DFT results

| Formula | Case | Method | Remark | +1/0 CTL referenced to the VBM of amorphous SiO₂ [eV] | Conduction band minimum of amorphous SiO₂ minus the (+1/0) charge transition level [eV] |
|---|---|---|---|---|---|
| C vacancy near the interface of SiO2 on 4H-SiC(11-20) | site coordinated to 4 Si in the 4H-SiC layer, at a distance of 2.2 Å from interface 2 | HSE06 hybrid DFT | one site in one model; the defect moves or rebonds away from this site; this method missed its lab check | 3.77 | 3.71 |